Calculated properties

r2SCAN+rVV10 on rev-vdW-DF2 geometries run on clean aluminum (111) surface, ordered monolayer of the alkyne C20H38 (R-C≡CH → RCC* + ½ H2, R = octadecyl), 3.63 molecules per square nanometre, with 1 in the computational cell (remark: not checked against measurements; a thicker slab binds a little more weakly) finished: grafting energy per molecule from the vapour onto the ungrafted surface (favourable when negative) = -1.97 eV